Calculated properties

Formula	Space group	System	Method	E_vac − E_CBM [eV]	experiment
InAlNSb	P3m1	(11-20) surface, 3.9 Å film	DFT (PBE)	3.66	-
stishovite (SiO2)	P42/mnm	(110) surface, 8.9 Å film	HSE06@PBE	3.42	SiO2 (amorphous): electron affinity 0.9 eV (298 K)